Interstitial F next to interstitial H in InGaZnO4 in P2/m (with its cations ordered, net spin 2 μB at charge +2 and 1 μB at charge +1) was studied in HISS (remark: the same atoms are lower as another defect; such barriers missed their lab check, and real ones can be far lower), where its classical barrier for hole capture at charge state +1 (configuration-coordinate diagram) equals 0.12 eV. Within ωB97X-D3(BJ), gaseous NbF5(C2H4)⁻ (doublet, anion of: (ethylene)pentafluoroniobium) is found to have a zero-point energy of 1.742 eV. The etch step (*Si)2(*SiI)SiI + HI(g) → (*Si)(*SiI)SiI2 + *SiH (HI breaking the Si-Si back bond) on dimerized Si(100)-(2×1) with one terminal Si-I bond per dimer atom (A_cell = 1.18 nm²) was studied in transition-state theory on RPBE//r2SCAN+rVV10 (remark: r2SCAN+rVV10 missed its lab check on barriers; a lower path may exist; includes the strain of a crowded layer), where its log₁₀ of the barrier-crossing rate (s⁻¹ per free site) from the gas phase at 25 °C and 1 Torr equals -58.5, its log₁₀ of the barrier-crossing rate (s⁻¹ per free site) from the gas phase at 250 °C and 1 Torr equals -32.4 and its log₁₀ of the barrier-crossing rate (s⁻¹ per free site) from the gas phase at 600 °C and 1 Torr equals -18.3. An O atom (bonded to 2 Al at 1.74 to 1.79 Å and 1 Ta at 2.09 Å; 1.9 Å into the amorphous Al2O3 from the electrode's outer plane) in a stack of a-Al2O3 between two TaN(001) contacts (4.8 extra O/nm²) was studied in LAK ΔSCF on r2SCAN geometries (remark: atoms' shifts narrowly missed their lab check; one small model of the interface; the stack has a lower, rebuilt form; the oxide's binding energies are probably too high), where its O 1s BE (vs. E_F, calibrated to one measured line) equals 531.72 eV. Within transition-state theory on optB88-vdW//r2SCAN+rVV10, the reaction Mo(CO)6 → Mo(CO)5* + CO* at a full inhibitor layer of 2,2,6,6-tetramethyl-3,5-heptanedione (enol) (bound by Hthd → C11H19O2* + ½ H2; 1.3 per nm²) on bare W(110) slab (in-plane cell area 1.48 nm², pressure of the gas 10 Pa) (remark: not checked against measurements; from a constrained structure, not a true saddle; its electronic state is in doubt; the rate leaves out the wait in a deeper state, so may be far too fast; the top may be a constrained point on the way into the layer; with estimated vibrations) is found to have an Arrhenius activation energy of the reaction from the adsorbed state at 250 °C of 1.30 eV and a log10 k_fwd (k_fwd in s⁻¹, adsorbed reactant) at 250 °C of -2.1. Within B3LYP-D4/C-PCM, the first reaction intermediate formed when the HF2⁻ ion cleaves the Ge-Si bond of GeH(SiH3)F-SiH3 (a model cluster for SiGe) in aqueous solution (3 further explicit waters, etchant at 1 mol/L, associative path; at this point: adduct) is found to have an internuclear distance of the scissile Ge–Si bond to the leaving group of 2.388 Å. Within HSE06 on r2SCAN+rVV10 geometries, tetragonal (P42/nmc) Hf0.5Zr0.5O2 with Ba on 3.12% of the cation sites and compensating vacancies on 1.56% of the O sites (clamped to the polar phase's (001) plane at +1% biaxial strain, in its own lowest orientation, one quasi-random Zr16Hf15BaO63 cell) (remark: not checked against measurements; the tetragonal cell is distorted, and is tetragonal only on average) is found to have a computed band gap (counting any defect levels) of 5.72 eV. Within LDA, monoclinic P21/c ZrO2 with 3.12% cation-site Mg doping and 1.56% of O sites vacant for charge compensation (in-plane cell vectors of the polar phase's (111) plane scaled by +1% biaxial strain, own orientation of lowest energy, one special quasi-random Zr31MgO63 cell) (remark: not checked against measurements; the monoclinic phase is strongly distorted) is found to have a shortest pseudocubic lattice parameter of 4.907 Å, a second-longest pseudocubic lattice parameter of 5.051 Å and a largest pseudocubic lattice parameter of 5.259 Å. One impact of a neutral 25 eV Ar atom on bare (110) face of Mo (incidence along the surface normal, impact parameters of 1.56 Å and 1.68 Å with respect to two first-layer Mo atoms, surface temperature 0 K, depth counted downward from the top host atom) was studied in r2SCAN molecular dynamics (remark: one trajectory, not a mean), where its potential energy gained by the system at time 1.2 fs equals -0.03 eV, its potential energy gained by the system at time 7.1 fs equals 0.04 eV, its potential energy gained by the system at time 13 fs equals 0.38 eV, its potential energy gained by the system at time 19 fs equals 1.52 eV, its potential energy gained by the system at time 25.3 fs equals 5.35 eV and its potential energy gained by the system at time 32.8 fs equals 14.13 eV. Within B2GP-PLYP-D3(BJ)//ωB97X-D3(BJ), the gas-phase dissociative electron attachment e⁻ + SnEt2Cl → SnEt2 + Cl⁻ (remark: not checked against measurements) is found to have a 0 K thermochemical limit for the reaction of -0.48 eV. an isolated pair of neutral P and Xe atoms (lowest electronic state found, spin-unrestricted) was studied in scalar-relativistic ωB97M-V (remark: unlike r2SCAN's), where its N_α − N_β at R = 2.6 Å equals 1. the gas-phase reaction SiH3(OiPr) → SiH3 + OiPr was studied in a collision-limit estimate on CCSD(T)//PBE0-D3(BJ) (remark: not checked against measurements), where its log10 of an upper bound on the high-pressure rate constant in s⁻¹ at 200 °C equals -33.4, its log10 of an upper bound on the high-pressure rate constant in s⁻¹ at 300 °C equals -24.3 and its log10 of an upper bound on the high-pressure rate constant in s⁻¹ at 400 °C equals -18.0.